First-principles data

Q: What does WC give for Hf2N2O [C2/m]?
A: The theoretical smallest direct gap is 2.216 eV.

Task: estimate the DFT-LDA result for CsRbTeI6 [F-43m] (+4.5% uniaxial strain along [001], other dimensions held).
Answer: mean electron mass 0.22 m_e

Task: estimate the r²SCAN result for Ag2CdPb [#216].
Answer: volume 21.7 Å³/atom

Q: What does r²SCAN give for TiNbCuAl5 [#123] (-2% biaxial strain parallel to (001))?
A: The density of states within about 0.2 eV of the Fermi level is 0.591 states/eV per atom, the energy relative to the unstrained cell is 11.68 meV/atom and the mean in-plane stress, positive in tension is -6.438 GPa.

Task: estimate the PET-OMat-S (machine-learned potential) result for CsY2CAs [#99].
Answer: lowest optical phonon at the zone centre (negative if imaginary) 44.21 cm⁻¹

Task: estimate the r²SCAN+rVV10 result for alpha-manganese(II) sulfate (NM calculation) (remark: doubtful: it includes the strain energy of another functional's geometry).
Answer: energy relative to the ferromagnetic start 3211 meV per Mn atom

Task: estimate the PET-OMat-S (machine-learned potential) result for NiPt3GeSi3 [#6] (under biaxial strain of -3.6% in the (010) plane, other dimensions fixed).
Answer: energy relative to the unstrained cell 47.25 meV/atom and mean in-plane stress, positive in tension -15.43 GPa

Q: What does EAM (force field) give for Ni2CuAl3 [#6] (under biaxial strain of +1.5% in the (100) plane, other dimensions fixed) (remark: doubtful: it relaxed to a cell whose proportions differ from the given one's by over 8%)?
A: The energy relative to the unstrained cell is 3.910 meV/atom and the mean in-plane stress, positive in tension is 2.969 GPa.